Calculations on zinc(II) sulfide (ZnS) (R3m, rhombohedral) (+1.5% equibiaxial strain in (0001)) with PET-OMAD-S (machine-learned potential) yield a lowest zone-center optical phonon frequency (negative if imaginary) of 56.27 cm^-1.

Calculations on LiMoOsIn (F-43m) with WC yield a lowest zone-center optical phonon frequency (negative if imaginary) of 155.6 cm^-1.

With PBEsol, we obtain for Al₄PAsSb₂ (R3m, rhombohedral) (+3.6% [11̄00]/[112̄0] shear strain) a lowest zone-center optical phonon frequency (negative if imaginary) of 40.60 cm^-1.

Calculations on AuMo₄C₂As (P6̄m2, hexagonal) with PBEsol yield a lowest zone-center optical phonon frequency (negative if imaginary) of 62.80 cm^-1, a phonon-induced electrical resistivity parallel to the basal plane at 300 K of 66.23 μΩ cm, a c-axis resistivity due to electron-phonon scattering at 300 K of 125.0 μΩ cm, an electron-phonon coupling constant λ of 1.147 and an electron mean free path λ (300 K) of 1.504 nm.